Calculated properties

Q: What does DFT (r2SCAN) give for silver solute at the Σ11[1-10](113) symmetrical tilt grain boundary in face-centered cubic iridium (on an Ir site at a distance of 1.3 Å from the grain boundary plane, 1 solute atom per 0.86 nm² of boundary) (remark: this method missed its lab check)?
A: The segregation energy from a substitutional site in bulk Ir (negative if bound) is -0.28 eV.